Relaxed structures from a DFT study of a regular Si-O bond near the interface of HfO2/SiO2 on Si(110)

They can include metastable forms and reference structures, such as a clean host or a free molecule. Learned potentials proposed many of the starting structures, and made any amorphous part.

A reaction's end (H6Hf34O131Si122), relaxed in r2SCAN:
293
Lattice="10.8885 0 0 0 11.549 0 -0.6497 0.8591 35.8661" pbc="T T T"
Si 2.364 5.87 0.167
Si 7.983 6.024 0.243
Si 6.666 7.997 0.246
Si 2.512 9.886 0.246
Si 6.723 3.982 0.321
Si 1.149 7.931 0.31
Si 7.864 10.054 0.337
Si 2.548 2.158 0.449
Si 1.196 0.248 0.549
Si 6.46 0.395 0.523
Si 8.064 2.068 0.498
Si 1.063 3.961 0.524
Si 3.882 5.991 2.077
Si 9.29 6.009 2.249
Si 5.259 7.938 2.172
Si 3.842 9.832 2.227
Si 5.314 4.099 2.251
Si 10.681 7.944 2.27
Si 9.285 9.88 2.266
Si 5.137 0.237 2.399
Si 10.722 0.199 2.44
Si 9.39 2.126 2.405
Si 3.889 2.212 2.359
Si 10.648 4.084 2.43
Si 2.541 6.022 4.109
Si 6.588 0.222 4.244
Si 7.935 2.154 4.247
Si 6.611 4.108 4.209
Si 7.958 6.033 4.188
Si 1.138 7.928 4.202
Si 6.565 7.929 4.151
Si 2.517 9.832 4.203
Si 7.942 9.844 4.205
Si 1.195 0.223 4.301
Si 2.494 2.195 4.252
Si 1.155 4.125 4.294
Si 3.881 2.18 6.145
Si 5.234 4.106 6.118
Si 3.86 6.023 6.093
Si 9.301 6.033 6.124
Si 5.225 7.937 6.088
Si 10.682 7.939 6.14
Si 3.878 9.858 6.141
Si 9.3 9.855 6.142
Si 5.226 0.242 6.153
Si 10.664 0.236 6.158
Si 9.308 2.172 6.173
Si 10.664 4.111 6.205
Si 1.161 0.243 8.034
Si 6.579 4.101 8.049
Si 7.927 6.039 8.03
Si 6.546 7.946 8.024
Si 6.568 0.25 8.082
Si 2.51 2.177 8.058
Si 7.942 2.175 8.105
Si 1.148 4.101 8.125
Si 2.511 6.02 8.062
Si 1.165 7.96 8.053
Si 2.522 9.876 8.086
Si 7.92 9.861 8.069
Si 9.36 6.067 9.888
Si 5.169 7.952 9.941
Si 10.654 11.784 9.895
Si 5.197 0.244 10.001
Si 3.822 2.179 10.008
Si 9.343 2.176 10.021
Si 5.212 4.088 9.97
Si 3.84 5.995 10.032
Si 10.7 7.986 9.967
Si 9.294 9.881 9.987
Si 10.659 4.133 10.05
Si 3.822 9.883 10.081
Si 6.755 4.113 11.746
Si 7.998 6.066 11.749
Si 6.635 7.964 11.75
Si 2.298 2.227 11.837
Si 1.062 11.77 11.807
Si 7.967 2.14 11.938
Si 1.185 7.922 11.883
Si 6.572 11.822 11.897
Si 2.495 6.005 12.011
Si 7.981 9.889 11.96
Si 0.962 4.132 12.098
Si 2.478 9.892 12.085
Si 5.328 4.241 13.504
Si 3.782 2.512 13.556
Si 5.065 0.564 13.67
Si 5.37 8.125 13.677
Si 10.526 11.785 13.655
Si 9.153 6.009 13.761
Si 4.043 6.161 13.821
Si -0.16 7.736 13.762
Si 9.465 9.689 13.864
Si 4.075 10.021 13.91
Si 9.036 1.976 14.054
Si 10.347 4.023 14.079
H 1.24 1.544 14.678
O 0.839 0.672 14.812
H 5.798 0.877 14.905
H 8.184 6.216 14.874
O 6.432 8.357 14.911
O 3.148 3.145 14.982
O 5.59 4.048 15.172
O 0.716 7.534 15.167
O 8.8 9.391 15.345
O 8.165 1.542 15.412
O 3.571 5.721 15.37
O 0.222 4.207 15.553
O 3.963 9.755 15.551
O 2.944 0.732 15.691
O 1.028 10.03 15.742
Si 4.074 4.216 15.836
Si 7.294 9.252 15.939
O 6.83 10.807 16.078
H 3.679 0.795 16.308
Si 1.644 11.465 16.322
Si 1.065 8.531 16.385
Si 7.583 0.599 16.628
O 2.529 8.239 17.045
Si -0.096 4.419 17.117
Si 3.475 9.575 17.073
O 0.586 0.729 17.236
O 9.431 5.283 17.34
O 7.212 8.486 17.337
O 4.028 3.937 17.408
O 6.48 1.39 17.545
O -0.028 8.444 17.571
O 2.547 10.792 17.565
O 8.759 11.672 17.641
O 10.536 3.016 17.862
O 1.091 5.206 17.887
O 4.664 9.574 18.184
Si 0.542 1.798 18.405
O 7.103 5.893 18.621
Si 8.697 5.754 18.681
O 1.989 2.252 19.008
O 9.073 7.345 19.032
Si 6.534 1.779 19.129
Si -0.346 8.098 19.1
Hf 6.883 7.924 19.168
O 7.35 3.137 19.332
Hf 3.673 3.702 19.349
Si 1.289 5.562 19.482
Hf 9.147 11.146 19.496
O -0.118 1.056 19.729
O 5.032 2.041 19.766
O 2.865 5.536 19.763
O 0.684 7.051 19.756
O 4.827 7.757 19.795
Si 4.285 9.324 19.765
O 7.751 9.606 19.875
O 7.274 0.586 19.99
O 10.401 9.458 19.973
O 9.026 5.003 20.078
O 2.789 9.668 20.189
O 0.588 4.435 20.398
O 5.063 4.75 20.525
Hf 7.051 4.522 20.724
O 5.287 10.015 20.821
O 6.802 6.676 21.026
Hf 1.664 1.423 21.076
O 3.025 2.939 21.145
Hf 4.597 6.583 21.52
O 9.073 11.265 21.537
Hf 6.969 10.722 21.635
O 3.234 11.988 21.778
Hf 10.159 4.646 21.9
Hf 4.633 2.083 21.979
O 0.778 11.153 21.997
O 6.442 3.03 22.058
O 9.637 7.382 22.06
O 3.188 7.917 22.11
Hf 10.06 9.389 22.205
Hf 2.544 9.956 22.175
O 8.141 4.975 22.54
O 7.88 9.156 22.587
O 5.705 11.987 22.621
O 9.508 2.84 22.654
O 1.071 2.121 22.832
O 3.444 5.514 22.845
Hf 7.831 7.082 22.807
O 1.001 8.729 22.946
O 0.59 5.498 22.988
O 5.706 7.35 23.145
Hf 10.189 0.843 23.214
Hf 1.841 6.933 23.484
O 3.802 2.84 23.739
Hf 7.648 2.891 23.736
O 3.839 10.003 23.785
O 8.29 0.949 23.888
O 9.841 10.449 23.876
O 6.032 4.655 24.445
Hf 4.065 4.767 24.568
Hf 4.931 8.465 24.629
O 6.352 10.107 24.595
Hf 5.027 11.66 24.578
O 6.107 1.857 24.786
Hf 1.944 2.254 24.751
O 8.407 6.708 24.759
O 3.388 7.101 24.872
O 0.225 1.106 25.009
O 3.176 0.733 25.267
O 2.116 4.237 25.29
O 0.729 6.776 25.375
Hf 8.339 10.515 25.392
O 8.017 3.495 25.642
Hf 7.208 5.426 26.009
O 5.92 7.054 26.011
O 9.799 9.216 26.018
Hf 9.848 7.331 26.136
O 8.9 12.007 26.491
O 4.572 9.216 26.598
O 5.336 11.782 26.638
Hf 6.501 2.322 26.729
O 3.931 5.383 26.662
Hf 1.789 5.646 26.82
O 1.631 2.011 26.89
O 7.419 9.769 27.039
Hf -0.071 12.038 27.051
O 4.438 2.542 27.161
O 8.623 6.123 27.339
Hf 3.3 0.764 27.411
O 6.274 4.254 27.389
O 1.776 10.811 27.382
Hf 4.503 7.313 27.459
O 0.179 4.638 27.578
O 2.489 7.524 27.623
Hf 5.799 10.176 27.921
O -0.08 7.384 28
Hf 1.155 9.02 28.268
Hf 4.442 4.145 28.412
O -0.399 1.724 28.491
O 6.811 1.671 28.541
O 2.499 4.519 28.484
O -0.477 10.428 28.474
Hf 1.068 3.013 28.705
O 5.398 8.477 28.942
Hf 9.802 5.646 28.985
O 4.939 6.028 29.025
O 4.34 11.407 29.013
O 2.665 1.795 29.261
O 8.023 11.28 29.596
O 8.276 4.602 29.732
Si 9.484 10.605 29.801
Si 7.315 1.147 29.968
O 0.218 4.306 30.141
O 1.743 8.964 30.089
O 4.705 3.257 30.306
O 9.131 9.13 30.258
Hf 4.125 1.104 30.592
O 8.361 2.166 30.633
O 9.772 6.727 30.649
Hf 5.368 7.184 30.637
O 6.052 0.882 30.935
O -0.527 11.43 30.874
Si 8.182 3.719 31.074
O 7.234 7.46 31.072
Si 8.786 7.873 31.187
O 3.998 8.368 31.371
Si 2.405 8.461 31.498
O 0.419 2.27 31.64
Si 0.059 3.86 31.71
Si 5.195 4.014 31.706
O 4.821 5.559 31.704
O 6.793 3.872 31.881
O 1.795 7.01 31.891
Si -0.254 0.857 32.118
O 9.397 4.058 32.116
O 3.27 11.751 32.114
O 1.096 4.634 32.678
O 9.023 8.367 32.712
O 2.012 9.469 32.69
O 4.41 3.075 32.8
O 9.253 1.096 32.92
Si 2.262 11.001 33.135
O 0.822 11.727 33.098
Si 1.273 6.183 33.168
O -0.196 6.626 33.651
Si 9.572 7.7 34.056
Si 4.318 3.061 34.429
Si 8.932 1.164 34.492
O 2.252 6.414 34.465
O 2.728 10.955 34.701
O 8.388 6.926 34.843
O 8.103 2.503 34.901
O 2.771 3.082 34.903
O 5.077 4.417 34.922
H 5.11 8.84 34.924
O 8.155 11.344 34.905
O 4.991 1.696 35.002
O 10.24 8.853 34.977
O -0.535 1.291 35.212
H -0.537 4.647 35.255

A reaction's end (H6Hf34O131Si122), relaxed in r2SCAN:
293
Lattice="10.8885 0 0 0 11.549 0 -0.6497 0.8591 35.8661" pbc="T T T"
Si 2.388 5.884 0.156
Si 6.699 8.012 0.25
Si 2.531 9.896 0.239
Si 6.746 3.994 0.332
Si 8.005 6.033 0.265
Si 1.166 7.942 0.305
Si 7.893 10.071 0.336
Si 1.219 0.263 0.545
Si 6.487 0.412 0.522
Si 8.092 2.084 0.5
Si 2.572 2.173 0.464
Si 1.09 3.977 0.531
Si 3.914 6.005 2.067
Si 5.292 7.952 2.173
Si 3.873 9.846 2.217
Si 5.344 4.112 2.264
Si 9.319 6.022 2.265
Si 10.709 7.957 2.273
Si 9.316 9.896 2.267
Si 10.754 0.214 2.44
Si 5.17 0.25 2.401
Si 9.421 2.141 2.406
Si 3.92 2.225 2.371
Si 10.679 4.099 2.438
Si 2.578 6.037 4.1
Si 6.625 0.237 4.247
Si 6.647 4.123 4.222
Si 7.995 6.047 4.205
Si 1.175 7.943 4.201
Si 6.603 7.945 4.154
Si 2.554 9.846 4.193
Si 7.981 9.86 4.21
Si 1.233 0.238 4.298
Si 2.531 2.21 4.265
Si 7.973 2.169 4.253
Si 1.193 4.14 4.299
Si 5.274 4.123 6.134
Si 3.9 6.039 6.08
Si 9.346 6.048 6.137
Si 5.267 7.952 6.091
Si 10.728 7.954 6.146
Si 3.92 9.874 6.125
Si 9.346 9.872 6.144
Si 5.265 0.26 6.157
Si 10.711 0.254 6.16
Si 3.92 2.197 6.16
Si 9.353 2.188 6.177
Si 10.71 4.126 6.215
Si 1.214 0.265 8.035
Si 2.564 6.032 8.049
Si 7.977 6.052 8.045
Si 6.6 7.96 8.024
Si 6.614 0.274 8.082
Si 2.564 2.199 8.084
Si 7.987 2.197 8.109
Si 1.195 4.116 8.139
Si 6.625 4.118 8.066
Si 1.213 7.974 8.062
Si 2.572 9.892 8.067
Si 7.963 9.884 8.067
Si 10.694 0.268 9.884
Si 9.402 6.075 9.911
Si 5.239 7.959 9.945
Si 5.258 0.28 10.01
Si 3.88 2.211 10.043
Si 9.382 2.199 10.028
Si 5.301 4.097 10.017
Si 3.908 6.003 10.003
Si -0.163 8.008 9.966
Si 3.901 9.9 10.033
Si 9.335 9.913 9.982
Si -0.18 4.146 10.07
Si 6.842 4.103 11.833
Si 8.082 6.069 11.807
Si 6.71 7.965 11.761
Si 1.122 11.817 11.773
Si 6.632 0.317 11.916
Si 2.37 2.261 11.89
Si 2.509 6.03 11.925
Si 1.219 7.957 11.868
Si 8.101 2.132 12.015
Si 2.515 9.927 11.972
Si 8.016 9.913 11.95
Si 1.01 4.147 12.125
Si 5.35 4.282 13.545
Si 5.381 8.145 13.634
Si 5.105 0.602 13.683
Si 3.803 2.546 13.666
Si 4.03 6.197 13.702
Si 4.092 10.058 13.748
Si -0.136 11.716 13.719
Si 9.266 6.029 13.819
Si -0.087 7.804 13.784
Si 9.469 9.705 13.847
Si 9.244 1.923 14.141
Si 10.448 4.03 14.171
O 1.217 11.764 14.724
H 5.838 0.801 14.941
H 8.278 6.268 14.91
O 6.317 8.368 14.968
O 3.221 3.104 15.143
O 5.572 4.228 15.225
O 3.434 5.777 15.204
O 0.822 7.78 15.187
O 8.734 9.343 15.289
O 8.281 1.479 15.444
O 3.832 9.786 15.368
O 0.275 4.242 15.67
Si 4.037 4.382 15.855
Si 7.256 9.235 15.948
O 6.838 10.805 16.116
Si 1.166 11.447 16.294
O 0.379 10.056 16.478
Si 0.933 8.533 16.601
Si 7.671 0.553 16.651
Si 3.439 9.862 16.907
O 0.442 1.093 17.028
O 2.611 11.274 17.017
Si -0.119 4.468 17.214
O 2.453 8.604 17.162
H 4.89 1.668 17.283
O 4.014 4.475 17.443
O 9.434 5.38 17.356
O 7.181 8.495 17.365
H 3.433 1.134 17.499
O 3.988 1.932 17.544
O 6.603 1.395 17.586
O 0.04 7.882 17.744
O 8.815 11.571 17.663
O 10.355 3.123 18.011
O 1.083 5.148 18.057
O 4.538 9.928 18.088
Si 0.409 1.893 18.415
O 7.081 5.846 18.628
Si 8.67 5.727 18.716
O 1.876 2.285 18.988
Si 6.643 1.754 19.197
Hf 3.743 3.54 19.179
O 9.003 7.301 19.168
Hf 6.866 7.883 19.192
Si 10.53 7.9 19.293
O 7.446 3.111 19.384
Hf 9.168 11.024 19.523
O 4.78 7.88 19.627
O -0.14 0.976 19.664
Si 1.285 5.41 19.669
Si 4.259 9.462 19.65
O 5.146 2.005 19.835
O 2.863 5.474 19.909
O 7.753 9.543 19.929
O 7.35 0.537 20.01
O 10.446 9.356 20
O 9.028 4.975 20.105
O 0.581 6.842 20.065
O 2.762 9.792 20.104
O 5.058 4.681 20.39
O 0.584 4.223 20.521
Hf 7.015 4.516 20.733
O 5.277 10.095 20.728
O 6.676 6.658 21.004
Hf 1.616 1.482 21.07
O 3.047 2.917 21.051
Hf 4.414 6.521 21.31
O 9.071 11.205 21.551
Hf 6.939 10.717 21.654
O 3.175 12.018 21.786
Hf 10.1 4.624 21.942
Hf 4.597 2.09 21.984
O 3.068 7.904 21.958
O 0.741 11.183 21.995
O 6.398 3.047 22.084
O 9.529 7.396 22.101
Hf 2.488 9.972 22.117
Hf 10 9.371 22.268
O 8.075 4.988 22.538
O 5.658 11.977 22.617
O 9.452 2.837 22.706
O 7.807 9.17 22.661
O 1.028 2.159 22.827
O 3.411 5.523 22.778
Hf 7.705 7.072 22.822
O 0.962 8.75 22.948
O 0.536 5.512 22.993
O 5.594 7.361 23.084
Hf 10.159 0.837 23.225
Hf 1.798 6.946 23.431
O 3.751 2.873 23.721
O 3.781 9.976 23.726
O 8.225 0.907 23.844
Hf 7.588 2.861 23.756
O 9.833 10.461 23.917
O 5.979 4.645 24.46
Hf 4.018 4.816 24.532
Hf 4.888 8.449 24.591
O 6.274 10.102 24.613
Hf 4.951 11.644 24.562
Hf 1.907 2.284 24.737
O 6.054 1.829 24.79
O 8.333 6.674 24.753
O 3.335 7.082 24.814
O 0.183 1.141 25.004
O 3.113 0.744 25.244
O 2.082 4.263 25.268
O 0.686 6.787 25.353
Hf 8.268 10.513 25.386
O 7.954 3.477 25.654
Hf 7.147 5.41 26.022
O 5.867 7.057 25.99
O 9.672 9.167 25.997
Hf 9.792 7.295 26.115
O 8.872 12.009 26.457
O 3.891 5.398 26.648
O 4.506 9.214 26.581
O 5.238 11.789 26.625
Hf 6.43 2.31 26.737
Hf 1.745 5.664 26.796
O 1.589 2.037 26.879
Hf -0.118 12.06 27.04
O 7.358 9.841 27.064
O 4.387 2.551 27.173
O 8.57 6.114 27.338
Hf 3.238 0.778 27.4
O 6.231 4.241 27.415
Hf 4.457 7.325 27.448
O 1.728 10.821 27.362
O 0.133 4.657 27.559
O 2.443 7.536 27.596
Hf 5.71 10.193 27.905
O -0.13 7.396 27.986
Hf 1.111 9.026 28.255
Hf 4.388 4.166 28.413
O 6.795 1.587 28.51
O -0.446 1.748 28.477
O 2.448 4.546 28.473
O -0.512 10.447 28.456
Hf 1.027 3.033 28.691
O 5.345 8.489 28.929
Hf 9.768 5.66 28.981
O 4.901 6.044 29.02
O 4.278 11.421 29.009
O 2.621 1.822 29.255
O 8.244 4.613 29.728
O 8.026 11.264 29.672
Si 9.5 10.62 29.818
Si 7.295 1.132 29.966
O 0.186 4.326 30.129
O 1.731 8.97 30.067
O 4.677 3.279 30.306
O 9.223 9.137 30.294
Hf 4.091 1.127 30.579
O 8.326 2.177 30.613
Hf 5.353 7.208 30.623
O 9.743 6.716 30.662
O 6.016 0.895 30.919
O -0.485 11.461 30.859
O 7.222 7.527 31.027
Si 8.16 3.725 31.067
Si 8.783 7.887 31.193
O 3.986 8.39 31.365
Si 2.391 8.479 31.48
O 0.425 2.295 31.63
Si 0.044 3.88 31.7
Si 5.182 4.035 31.703
O 4.822 5.583 31.698
O 6.778 3.88 31.881
O 1.789 7.027 31.877
Si -0.238 0.88 32.112
O 9.38 4.058 32.108
O 3.264 11.767 32.107
O 1.087 4.652 32.663
O 8.988 8.356 32.731
O 1.989 9.49 32.667
O 4.404 3.104 32.808
O 9.265 1.114 32.912
Si 2.26 11.014 33.127
O 0.829 11.757 33.106
Si 1.276 6.198 33.156
O -0.188 6.642 33.648
Si 9.576 7.706 34.065
Si 4.335 3.082 34.436
O 2.263 6.425 34.449
Si 8.954 1.184 34.488
O 2.74 10.954 34.689
O 8.124 2.523 34.899
O 2.792 3.102 34.918
O 5.099 4.436 34.934
O 8.416 6.918 34.872
H 5.143 8.849 34.928
O 8.183 11.362 34.905
O 5.013 1.716 35.004
O 10.251 8.864 34.977
O -0.513 1.317 35.21
H -0.509 4.656 35.262

A reaction's end (H6Hf34O131Si122), relaxed in r2SCAN:
293
Lattice="10.8885 0 0 0 11.549 0 -0.6497 0.8591 35.8661" pbc="T T T"
Si 2.355 5.868 0.171
Si 7.976 6.023 0.241
Si 2.505 9.884 0.249
Si 6.715 3.98 0.325
Si 1.14 7.929 0.312
Si 6.656 7.994 0.253
Si 7.853 10.052 0.339
Si 2.539 2.153 0.45
Si 6.449 0.392 0.523
Si 8.055 2.065 0.508
Si 1.054 3.956 0.523
Si 1.19 0.241 0.571
Si 3.871 5.985 2.082
Si 9.281 6.003 2.249
Si 5.247 7.932 2.178
Si 3.829 9.826 2.232
Si 5.301 4.091 2.254
Si 10.671 7.939 2.272
Si 9.277 9.877 2.269
Si 5.123 0.232 2.397
Si 9.382 2.12 2.413
Si 3.872 2.205 2.367
Si 10.639 4.078 2.431
Si 10.716 0.194 2.47
Si 2.53 6.014 4.114
Si 6.575 0.214 4.24
Si 6.597 4.097 4.212
Si 7.943 6.023 4.187
Si 1.125 7.92 4.206
Si 6.554 7.923 4.156
Si 2.503 9.825 4.209
Si 7.931 9.839 4.207
Si 1.179 0.215 4.346
Si 7.923 2.144 4.25
Si 2.48 2.185 4.266
Si 1.142 4.117 4.298
Si 5.214 0.231 6.149
Si 5.22 4.09 6.122
Si 3.852 6.013 6.095
Si 9.282 6.022 6.124
Si 5.215 7.932 6.095
Si 10.661 7.93 6.139
Si 9.283 9.848 6.149
Si 3.862 9.851 6.144
Si 10.649 0.226 6.22
Si 3.863 2.164 6.162
Si 9.29 2.158 6.179
Si 10.644 4.098 6.204
Si 2.483 6.006 8.047
Si 7.908 6.026 8.031
Si 1.149 7.949 8.046
Si 6.533 7.939 8.034
Si 1.13 0.23 8.131
Si 6.552 0.237 8.078
Si 2.489 2.157 8.081
Si 7.932 2.158 8.113
Si 1.132 4.082 8.118
Si 6.562 4.084 8.053
Si 2.499 9.867 8.086
Si 7.915 9.856 8.082
Si 9.357 6.049 9.875
Si 5.122 7.928 9.928
Si 3.79 2.162 10.039
Si 9.34 2.16 10.027
Si 5.166 4.08 9.952
Si 10.653 4.114 10.044
Si 3.794 5.979 10.017
Si 10.691 7.967 9.961
Si 9.298 9.866 10.003
Si 5.168 11.776 9.986
Si 3.787 9.871 10.076
Si 10.67 11.776 10.067
Si 6.727 4.123 11.695
Si 8 6.05 11.733
Si 6.583 7.898 11.726
Si 6.588 11.783 11.842
Si 2.309 2.234 11.92
Si 7.91 2.151 11.888
Si 1.158 7.903 11.885
Si 7.925 9.805 11.921
Si 2.468 5.984 12.011
Si 0.94 4.116 12.098
Si 2.432 9.881 12.074
Si 1.057 11.798 12.064
Si 5.38 4.264 13.507
Si 5.092 0.513 13.594
Si 3.886 2.494 13.559
Si 5.33 8.079 13.656
Si 9.139 5.983 13.759
Si 4.01 6.106 13.826
Si -0.163 7.698 13.777
Si 9.371 9.602 13.814
Si 4.061 9.996 13.802
Si 10.328 11.737 13.798
Si 8.926 2.008 14.003
Si 10.329 3.998 14.06
H 5.78 0.77 14.862
H 8.161 6.195 14.864
O 6.373 8.34 14.898
O 3.419 2.924 15.139
O 0.778 7.479 15.148
O 2.1 0.797 15.192
O 5.725 4.118 15.166
O 8.731 9.368 15.324
O 8.044 1.561 15.367
O 3.557 5.586 15.362
O 3.98 9.78 15.435
O -0.215 0.434 15.478
H 2.666 1.539 15.484
O 0.244 4.235 15.504
O 1.005 9.951 15.742
Si 4.233 4.168 15.883
Si 7.229 9.236 15.926
O 6.769 10.792 16.093
H 9.93 11.83 16.098
Si 1.368 11.447 16.339
Si 1.121 8.474 16.374
Si 7.485 0.618 16.599
Si 3.512 9.731 16.963
Si -0.049 4.381 17.077
O 2.59 8.364 17.06
O 7.163 8.462 17.32
O 2.691 11.056 17.284
O 9.463 5.207 17.359
O 6.434 1.418 17.547
O 4.188 3.962 17.462
O 8.74 11.716 17.545
O 0.024 8.34 17.551
O -0.238 2.904 17.7
O 0.541 11.952 17.691
O 1.118 5.163 17.884
O 4.656 9.698 18.118
Si 0.559 1.778 18.514
O 7.133 5.9 18.621
Si 8.724 5.743 18.673
O 2.025 2.248 19.035
O 9.098 7.342 19.009
Si 6.545 1.812 19.124
Si -0.314 8.082 19.09
Hf 6.926 7.945 19.169
O 7.351 3.178 19.308
Hf 3.715 3.712 19.371
Hf 9.217 11.195 19.436
Si 1.302 5.536 19.48
O 4.852 7.823 19.742
Si 4.311 9.397 19.687
O 5.063 2.051 19.81
O 2.877 5.539 19.762
O 0.686 7.018 19.769
O 7.824 9.656 19.79
O 7.344 0.631 19.944
O -0.178 1.253 19.893
O 10.452 9.473 19.921
O 9.053 5.012 20.082
O 2.826 9.75 20.157
O 0.606 4.393 20.384
O 5.085 4.786 20.522
Hf 7.069 4.553 20.719
O 5.342 10.075 20.728
O 6.813 6.706 21.011
Hf 1.691 1.48 21.126
O 3.068 2.972 21.177
Hf 4.604 6.629 21.481
O 9.112 11.271 21.484
Hf 7.008 10.762 21.567
O 3.259 12.025 21.832
Hf 10.179 4.639 21.892
Hf 4.668 2.098 22.01
O 9.645 7.425 22.041
O 0.807 11.192 21.997
O 6.471 3.057 22.055
O 3.188 7.95 22.062
Hf 10.075 9.417 22.17
Hf 2.57 9.988 22.154
O 8.168 5.009 22.531
O 7.87 9.183 22.52
O 5.752 11.989 22.613
O 9.522 2.856 22.67
O 3.464 5.555 22.821
Hf 7.844 7.116 22.791
O 1.083 2.175 22.865
O 1.018 8.764 22.921
O 0.605 5.534 22.951
O 5.712 7.38 23.12
Hf 10.207 0.86 23.213
Hf 1.854 6.967 23.457
Hf 7.666 2.906 23.736
O 3.818 2.876 23.756
O 3.873 10.012 23.766
O 9.83 10.454 23.846
O 8.312 0.965 23.886
O 6.041 4.686 24.434
Hf 4.073 4.81 24.554
Hf 4.957 8.478 24.626
O 6.383 10.107 24.614
Hf 5.064 11.658 24.574
O 6.118 1.875 24.769
Hf 1.975 2.27 24.768
O 8.409 6.767 24.75
O 3.399 7.129 24.848
O 0.253 1.095 25.005
O 3.215 0.741 25.269
O 2.126 4.26 25.287
O 0.734 6.792 25.355
Hf 8.365 10.525 25.399
O 8.026 3.518 25.637
Hf 7.218 5.45 25.995
O 5.923 7.072 26.007
O 9.861 9.259 26.024
Hf 9.865 7.365 26.123
O 8.914 12.021 26.492
O 4.593 9.241 26.6
O 5.385 11.804 26.639
Hf 6.504 2.344 26.72
O 3.933 5.413 26.655
Hf 1.79 5.666 26.814
O 1.649 2.018 26.889
O 7.454 9.753 27.04
Hf -0.053 12.042 27.049
O 4.446 2.556 27.159
O 8.64 6.142 27.32
Hf 3.323 0.771 27.41
O 6.272 4.285 27.368
O 1.789 10.824 27.386
Hf 4.51 7.338 27.459
O 0.187 4.643 27.571
O 2.499 7.549 27.613
Hf 5.835 10.186 27.92
O -0.06 7.387 27.984
Hf 1.159 9.035 28.264
Hf 4.45 4.166 28.404
O -0.383 1.732 28.486
O 6.826 1.736 28.543
O 2.507 4.532 28.474
O -0.47 10.439 28.483
Hf 1.08 3.025 28.703
O 5.415 8.494 28.945
Hf 9.808 5.656 28.97
O 4.939 6.047 29.025
O 4.366 11.421 29.009
O 2.674 1.799 29.258
O 8.018 11.309 29.562
O 8.282 4.614 29.721
Si 9.472 10.62 29.796
Si 7.321 1.178 29.96
O 0.224 4.319 30.135
O 1.739 8.97 30.087
O 4.702 3.273 30.301
O 9.089 9.153 30.252
Hf 4.131 1.117 30.591
O 8.374 2.182 30.638
O 9.775 6.753 30.623
Hf 5.366 7.195 30.641
O 6.061 0.906 30.927
O -0.55 11.44 30.881
Si 8.185 3.737 31.068
O 7.233 7.453 31.082
Si 8.782 7.884 31.18
O 3.994 8.38 31.369
Si 2.401 8.473 31.498
O 0.41 2.281 31.634
Si 0.06 3.873 31.704
Si 5.193 4.026 31.703
O 4.816 5.571 31.705
O 6.793 3.889 31.869
O 1.791 7.024 31.897
Si -0.262 0.87 32.119
O 9.399 4.084 32.109
O 3.274 11.764 32.114
O 1.1 4.642 32.673
O 9.033 8.373 32.704
O 2.008 9.485 32.685
O 4.412 3.082 32.797
O 9.253 1.112 32.933
Si 2.26 11.017 33.134
O 0.822 11.745 33.094
Si 1.27 6.189 33.169
O -0.202 6.624 33.652
Si 9.566 7.702 34.052
Si 4.314 3.06 34.427
Si 8.921 1.161 34.504
O 2.247 6.417 34.468
O 2.718 10.965 34.703
O 8.375 6.933 34.835
O 8.098 2.503 34.912
O 2.768 3.076 34.906
O 5.072 4.416 34.924
H 5.099 8.839 34.93
O 8.133 11.341 34.899
O 4.99 1.695 34.996
O 10.234 8.852 34.977
O -0.554 1.266 35.243
H -0.545 4.644 35.254
